Formula	Case	Theory	Remark	Desorption energy of the etch product [eV]
amorphous AlF3	reaction Al(acac)2* + F* → Al vacancy + AlF(acac)2(g) at a top Al atom (originally bonded to 5 F), 1.39 nm² cell	RPBE//r2SCAN+rVV10	not checked against measurements; crowded by its periodic images; one site of one small amorphous model	1.21
amorphous HfO$_2$ with 6.7 F/nm²	reaction HfCl* + 3 F* → Hf vacancy + HfF3Cl(g) at a top Hf atom (originally bonded to 5 F and 1 O), 1.19 nm² cell	HSE06-D3(BJ)//r2SCAN+rVV10	not checked against measurements; one patch of a glass that a learned potential made; the surface is metastable, as it has a lower form	4.05
fluorinated monoclinic HfO2(-111), with 18.3 F per nm²	reaction HfBr4* → Hf vacancy + HfBr4(g) at a top Hf atom (originally bonded to already come out onto the surface, 6.3 Å from its site, and has 6 F), in a rebuilt form of the surface, 1.31 nm² cell	r2SCAN+rVV10	not checked against measurements; a state may be metastable; the surface has many rebuilt forms, and lower ones may exist; the surface is metastable, as it has a lower form	2.50
LaF$_3$(0001) slab	reaction La(OH)* + 2 F* → La vacancy + LaF2(OH)(g) at a top La atom (originally bonded to 9 F), 1.33 nm² cell	r2SCAN+rVV10	not checked against measurements	6.39
LiF(100) slab	reaction Li(HCOO)* → Li vacancy + Li(HCOO)(g) at a top Li atom (originally bonded to 5 F), 1.18 nm² cell	rev-vdW-DF2//r2SCAN+rVV10	not checked against measurements	2.80
α-Al$_2$O$_3$(0001) slab with a fluorinated surface holding 15.3 F per nm²	reaction Al(acnac)* + 2 F* → Al vacancy + AlF2(acnac)(g) (acnac = 4-iminopent-2-en-2-olate) at a top Al atom (originally bonded to 3 O and 3 F), 1.37 nm² cell	HSE06-D3(BJ)//r2SCAN+rVV10	not checked against measurements	2.02
CoCl$_2$(10$\bar{1}$4) slab	reaction Co(OCH3)* + Cl* → Co vacancy + CoCl(OCH3)(g) at a top Co atom (originally bonded to 5 Cl), 1.49 nm² cell	rev-vdW-DF2//r2SCAN+rVV10	not checked against measurements	2.18
CaF$_2$(111) slab	reaction CaCl2* → Ca vacancy + CaCl2(g) at a top Ca atom (originally bonded to 7 F), 1.52 nm² cell	rev-vdW-DF2//r2SCAN+rVV10	not checked against measurements	5.80
InF$_3$(01$\bar{1}$2) slab	reaction In(hfac)3* → In vacancy + In(hfac)3(g) at a top In atom (originally bonded to 6 F), 1.17 nm² cell	r2SCAN+rVV10	not checked against measurements; a state may be metastable; crowded by its periodic images	2.90
CuI(110) slab	reaction Cu(TMEDA)* + I* → Cu vacancy + CuI(TMEDA)(g) (TMEDA = tetramethylethylenediamine) at a top Cu atom (originally bonded to 3 I), 1.52 nm² cell	ωB97M-V//r2SCAN+rVV10	not checked against measurements; includes a rearrangement of the surface; the vacancy's form may be peculiar to r2SCAN+rVV10	3.05
amorphous GaF$_3$	reaction Ga(hfac)* + 2 F* → Ga vacancy + GaF2(hfac)(g) at a top Ga atom (originally bonded to 5 F), 1.39 nm² cell	ωB97M-V//r2SCAN+rVV10	not checked against measurements; one site of one small amorphous model	2.91
anatase TiO$_2$(101) without adsorbates	reaction Ti(HCOO)4* + 4 H* (on O) → Ti vacancy holding 4 H + Ti(HCOO)4(g) at a top Ti atom (originally bonded to 5 O), 1.55 nm² cell	rev-vdW-DF2//r2SCAN+rVV10	not checked against measurements; the last uptake includes an O atom's return to its site	3.09